Computed values

r²SCAN on HSE06 geometries gives a phosphorus-on-gallium antisite in 3C-GaP (charge -1, spin 1/2, about C3v symmetry, nucleus: Ga with 4 P at 2.32 to 2.38 Å, 4.66 Å from the atom with the most spin, mean of 3 alike) an integrated spin magnetization in the atom's Voronoi volume of 0.002 electrons.
rev-vdW-DF2 gives Ru(cymene)(tmm) adsorbed on Ru(0001) precovered with 10.1 H per nm² (1.59 nm² cell, cymene: p-cymene, tmm: trimethylenemethane) (remark: the search may have missed a lower arrangement of the layer) a net charge of the adsorbed species by Bader analysis of 0.02 e.
r2SCAN gives an O atom (bonded to 2 Ga and 1 Zn; 2.93 Å from the defect) at interstitial H (charge -1; as H on metal; nearest metals In at 1.7 Å, Ga at 2.6 Å, In at 2.7 Å, Ga at 2.8 Å and Zn at 2.8 Å) in amorphous 1:4:1 indium-gallium-zinc oxide (remark: not checked against measurements; a learned potential made the glass; usually not the lowest form at this charge; without the cell's charged background, about 0.2 eV higher per unit of positive charge; with the core hole its sign may differ) an initial-state contribution to the O 1s binding energy shift from the average over O atoms in the defect-free film of 0.07 eV and a change in the atom's initial-state O 1s binding energy on introducing the defect of -0.29 eV.
r²SCAN+rVV10 predicts that an isolated Nb adatom on Ir(111) has a distance to the closest Ir atom at the energetically most favorable site of 2.40 angstrom, a perpendicular height over the clean surface's highest atom, in the most favorable site of 1.82 angstrom, a Bader charge q in the most favorable site of 1.20 e, an absolute value of the Hirshfeld-projected spin moment on the adatom, most stable site of 0.00 μ_B and an energy of the hcp hollow relative to the fcc hollow of -0.275 eV.
HISS predicts that amorphous indium titanium oxide (In:Ti = 5:1 in atomic ratio) with interstitial hydrogen (E_F at CBM, ½H2 as reference state, 155-atom structure no. 1) (remark: a learned potential made the glass; the activation energy is too high, to judge by measurements on In-Ga-Zn oxides; the highest saddle's energy is only estimated) has a combined formation (lowest) and long-range migration energy, E_f + E_b, in the +1 charge state of 0.47 eV.
harmonic transition-state theory on RPBE//rev-vdW-DF2 gives dissociation of H from adsorbed BH2OC(CH3)(CHC(CH3)(O)), leaving BHOC(CH3)(CHC(CH3)(O))* with H* also adsorbed, at Mo(110) (remark: a lower, chelated state may have been missed) a log10 of the forward rate constant in s⁻¹ at 200 °C of 13.0, a log10 of the forward rate constant in s⁻¹ at 300 °C of 13.1 and a log10 of the forward rate constant in s⁻¹ at 400 °C of 13.1.
r²SCAN+rVV10 predicts that a top Al atom (originally bonded to 3 F and 3 O) carrying 2 NH2 (the surface has 2 F fewer) on fluorinated α-Al2O3(0001) with 10.2 F/nm² (restructured surface, 1.37 nm² supercell) (remark: the surface has many rebuilt forms, and lower ones may exist) has an atomic charge of Al from Bader analysis of 2.58 e, an overall QTAIM (Bader) charge of the ligands of -1.59 e, an outward displacement Δz of the aluminum atom of 0.09 angstrom, a d_min(Al–surface) of 1.76 angstrom and a number of remaining Al–surface bonds of 4.
PBEsol ΔSCF on r²SCAN+rVV10 geometries predicts that an O atom (bonded to C; 3.7 Å above the adsorbate-free surface's top heavy atom) of intact adsorbed Mo(CO)6 on clean (001) face of HfO2 in the monoclinic phase (0.95 nm⁻² coverage) (remark: its lab check passed, but had no case like this; the surface is metastable, as it has a lower form; a bond of the surface opens) has an O 1s binding energy (referenced to the vacuum level of the adsorbate-free surface, calibrated to one measured line) of 538.87 eV and a XPS chemical shift of O 1s from the substrate component of 2.69 eV.
optB86b-vdW on r²SCAN geometries gives migration of the titanium vacancy in TiC (space group Fm-3m, #225) (diffusion of a constituent element) (remark: not checked against measurements; a lower path may be missing; activation energies built on it missed their lab check) a migration barrier in all three dimensions of 4.68 eV.
r2SCAN gives an H atom (neighbours Ga at 1.74 Å (which has 4 O), Ga at 1.74 Å (4 O); nearest O at 2.39 and 2.39 Å) at an O vacancy holding two H (charge 0; as two H on metals; the missing O was bonded to 3 Ga; nearest metals Ga at 1.7 Å, Ga at 1.9 Å, Ga at 2.1 Å, Zn at 2.9 Å and Ga at 3.0 Å) in amorphous Ga-Zn oxide (Ga:Zn = 5:1) (remark: such values missed their lab check, which had only other elements; a learned potential made the glass) a nuclear quadrupole coupling constant C_Q of ²H of 0.074 MHz and a quadrupole asymmetry parameter η of 0.06.
HISS predicts that a regular Si-Si bond with added N near the interface of SiO2 on Si0.75Ge0.25(001) strained to Si (1.6 Å into the Si0.75Ge0.25 from interface 1) (remark: one site in one model; the defect moves or rebonds away from this site; not checked against measurements) has a passivation reaction energy E_r (products minus reactants) using N2 molecules as the reference, with the Fermi level halfway between the Si0.75Ge0.25 band edges of -1.82 eV and a passivation energy ΔE_pass with NH3 as precursor and 3/2 H2 as by-product (negative = exothermic), E_F at midgap of Si0.75Ge0.25 of -0.59 eV.
PBEsol gives Be (space group P63/mmc, #194) (under uniaxial tension along [2-1-10], all other stress components relaxed) (remark: not checked against measurements) an engineering strain at the peak of the tensile stress–strain curve of 13.2 %.
r²SCAN ΔSCF on r²SCAN+rVV10 geometries gives a C atom (in CH3; bonded to 3 H, and to Si of the surface) of reacted AlMe2Cl (split into CH3AlCl2 (with Cl from the slab, on Cl) and CH3 (on Si)) on Cl-terminated α-cristobalite SiO2(101) (4.9 Cl/nm²) (0.61 nm⁻² coverage) (remark: its lab check passed, but had no case like this; other products may be lower) a C 1s binding energy (referenced to the vacuum level of the adsorbate-free surface, calibrated to one measured line) of 289.69 eV.
HSE06 gives a substitutional palladium atom in C (space group Fd-3m, #227) (net magnetization 0 μB (q = +2), 1 μB (q = +1)) a generalised configuration coordinate offset ΔQ between the +2 and +1 charge states of 1.33 amu^½ Å and a largest shift in atomic position between the relaxed +2 and +1 charge states of 0.12 angstrom.
ωB97M-V//ωB97X-D3(BJ) predicts that the gas-phase dissociation YEt2(NH2)⁺ (rearranged) → YEt2 + NH2⁺ (remark: not checked against measurements) has an E_diss at 0 K of 8.43 eV.
r²SCAN+rVV10 gives monoclinic (P21/c) ZrO2 with La on 3.12% of the cation sites and V on 3.12% of the cation sites (stress-free, one quasi-random Zr30LaVO64 cell) a ⟨Z*⟩ of La of 4.33 e, a ⟨Z*⟩ of Zr of 5.33 e, a ⟨Z*⟩ of V of 5.61 e and a ⟨Z*⟩ of O of -2.65 e.
optB88-vdW//rev-vdW-DF2 gives decomposition of CO2* to CO* + O* on Ni/Si-terminated NiSi(111) preloaded with 8.6 CO/nm² (cell cross-section 1.16 nm^2) (remark: the same calculation in rev-vdW-DF2 missed its lab check on clean surfaces' barriers; any barrier to entering the layer is left out) an E_TS relative to the gas-phase reactant of -0.07 eV.
PBE0-D3(BJ) on r²SCAN+rVV10 geometries gives the reaction Si-O + CH3OH → Si-OCH3 + H-O of one molecule with one Si-O bond in phosphosilicate glass (PSG) with P:Si = 1:8 (Si32P4O74 model) (local geometry of one 1.63 Å bond selected for an energetically low transition state: target Si linked to 4 O, outgoing O to 1 P and 1 Si at 155° relative to the reacting bond) (remark: not checked against measurements; the glass is a bond-switching model) a pre-reactive complex energy relative to the separated reactants (free molecule and empty glass) of -0.46 eV.
ωB97M-V/SMD//B3LYP-D4 gives aqueous Hf-O scission with HF2⁻ as the etching species (HfF3-OHf(OH)3 cluster for HfO2) (3 additional explicit water molecules, 1 M etchant, alternative to the lowest pathway found, incoming group binds to the metal first) (remark: this method missed its lab check; the metal has fewer neighbors than in many solids, so may react far more easily than its film; the metal may hold too few waters; ωB97M-V's barriers on metals are below measured ones; forms with a further bridge, which can be much lower, were left out) an effective activation Gibbs energy at 25 °C (maximum rise above the lowest preceding minimum, reactants included) of 56.4 kJ mol⁻¹.
r²SCAN on r²SCAN+rVV10 geometries gives the reaction Ge-O + CH3OH → Ge-OCH3 + H-O of one molecule with one Ge-O bond in amorphous GeO2 (at one 1.76 Å bond picked as typical, with the attacked Ge bonded to 4 O, and the leaving O to 2 Ge at an angle of 116° to the bond) (remark: the same calculation in r2SCAN+rVV10 missed its lab check on reaction energies; a learned potential made the glass) an energy of reaction from the separated gas molecule and glass, negative when energetically favored of 0.58 eV.
r2SCAN gives orthorhombic antipolar HfO2 (space group No. 61, Pbca) containing magnesium on 6.25% and molybdenum on 6.25% of its cation sites (zero external stress, random alloy modelled by one Hf28Mg2Mo2O64 SQS) (remark: not checked against measurements) an energy relative to the polar orthorhombic Pca2_1 phase of -6.3 meV per formula unit.
PBEsol predicts that V- and N-doped o-ZrO2 (Pca2₁), V on 3.12% of cation sites and N on 1.56% of anion sites (zero external stress, random alloy modelled by one Zr31VO63N SQS) (remark: not checked against measurements) has a VRH bulk modulus of 194 GPa and a shear modulus G (VRH) of 98 GPa.
r²SCAN+rVV10//rev-vdW-DF2 gives HCHO on Al/Cu-terminated θ-CuAl2(101) (remark: the same calculation in rev-vdW-DF2 missed its lab check on binding energies) a harmonic Gibbs free energy of adsorption at 10 Pa and 200 °C of -0.49 eV, a harmonic Gibbs free energy of adsorption at 10 Pa and 300 °C of -0.23 eV and a harmonic Gibbs free energy of adsorption at 10 Pa and 400 °C of 0.03 eV.
HSE06 on r²SCAN geometries gives an O atom (bonded to 2 In and 1 Zn at 1.93 to 2.14 Å) in amorphous 3:2:1 indium-gallium-zinc oxide (quenched sample no. 8, free of defects) (remark: such values missed their lab check; a learned potential made the glass) an electric quadrupole coupling constant C_Q of the O-17 nucleus of 4.12 MHz.
HSE06 ΔSCF on r²SCAN geometries gives an O atom (of a hydroxyl; neighbours Zn at 1.91 Å (which has 4 O), In at 2.30 Å (6 O); H at 0.976 Å; 0.98 Å from the defect) at interstitial H (charge +1; as a hydroxyl; nearest metals Zn at 2.4 Å, In at 2.6 Å, In at 2.8 Å, In at 2.9 Å and In at 3.0 Å) in In-Zn-O in the amorphous phase (In:Zn at. ratio 2:1) (remark: a learned potential made the glass; the structure isn't a minimum in HSE06; without the cell's charged background, about 0.2 eV higher per unit of positive charge) a ΔE_B(O 1s) with respect to the pristine-film O average of 1.27 eV.
HSE06 on r²SCAN geometries predicts that an In atom (bonded to 5 O at 2.06 to 2.24 Å) (the lower in coupling of 2 such) in In-Ga-O in the amorphous phase (In:Ga at. ratio 2:1) (quenched sample no. 4, free of defects) (remark: such values missed their lab check, which had only other elements; a learned potential made the glass) has a ¹¹⁵In quadrupolar coupling constant C_Q of -206 MHz.
HSE06 on r²SCAN geometries gives O-doped SiGe (F-43m, 7.3×10²⁰ cm⁻³, 3.12% of Si sites substituted) (ordered alloy host, periodically repeated neutral impurities of 3m point symmetry, r2SCAN lattice of the dopant-free host, spin-orbit coupling not included) (remark: not checked against measurements; another form is close in energy, and other methods may prefer it) an energy of the L valley above the CBM (undoped) of 0.427 eV and a L-valley energy relative to the conduction band edge (doped minus undoped) of -0.013 eV.
LAK on r²SCAN geometries predicts that an O atom (bonded to 1 Ga and 3 Zn; 3.36 Å from the defect) at an O vacancy (charge +2; the missing O was bonded to 1 Ga and 2 Zn; nearest metals Zn at 1.9 Å, Ga at 2.4 Å, Zn at 2.4 Å, Ga at 2.7 Å and Zn at 2.8 Å) in amorphous Ga-Zn oxide (Ga:Zn = 1:1) (remark: such values missed their lab check; a learned potential made the glass) has an electric quadrupole coupling constant C_Q of the O-17 nucleus of -1.24 MHz.
LAK ΔSCF on r²SCAN geometries gives a Ga atom (neighbours O at 1.95, 1.95, 1.97 and 2.11 Å; H at 1.58 Å; nearest metal Zn at 2.87 Å; 1.58 Å from the defect) at an O vacancy holding two H (charge 0; as two H on metals; the missing O was bonded to 1 In, 1 Ga and 1 Zn; nearest metals Zn at 1.8 Å, Ga at 2.1 Å, In at 2.6 Å, Ga at 3.1 Å and Ga at 3.2 Å) in amorphous 1:2:1 indium-gallium-zinc oxide (remark: not checked against measurements; a learned potential made the glass) a ΔE_B(Ga 2p) with respect to the pristine-film Ga average of 0.08 eV.
HSE06 gives copper incorporated on the hafnium sublattice in hafnon (HfSiO4) (charge -1, spin 1, about C2v symmetry, nucleus: Si with 4 O at 1.63 Å, 3.39 Å from the atom with the most spin, mean of 2 alike) (remark: the isotropic part lacks core polarization) an eigenvalue of A(²⁹Si) closest to zero of -0.81 MHz, a middle principal silicon-29 HFC value by magnitude of -1.05 MHz and a ²⁹Si principal hyperfine coupling constant of largest magnitude of -3.50 MHz.
r²SCAN+rVV10 predicts that the band of the rock of CH3 bonded to Si (the higher in wavenumber of 2 such; 2 modes per cell) at the reacting site after the step N-H* + SiMe3(NMe2) → N-SiMe2(NMe2)* + CH4 on (0001) face of beta-Si3N4 carrying 6.0 NH2 sites and 6.0 NH sites per nm² (supercell cross-section 1.5 nm²) (remark: not checked against measurements; the product may have lower forms) has an infrared band strength per cell for out-of-plane polarisation of 13 km/mol.
r²SCAN ΔSCF predicts that a Zn atom (neighbours O at 1.90, 1.90 and 2.00 Å; H at 1.63 Å; nearest metal Zn at 2.82 Å; 1.63 Å from the defect) at interstitial H (charge -1; as H on metal; nearest metals Zn at 1.6 Å, Zn at 1.7 Å, Zn at 2.8 Å, Zn at 2.8 Å and Ga at 2.9 Å) in amorphous In-Ga-Zn oxide (In:Ga:Zn = 1:3:6) (remark: not checked against measurements; a learned potential made the glass; usually not the lowest form at this charge; includes a lasting rearrangement of the glass; without the cell's charged background, about 0.2 eV higher per unit of positive charge) has a ΔE_B(Zn 2p) with respect to the pristine-film Zn average of -0.30 eV.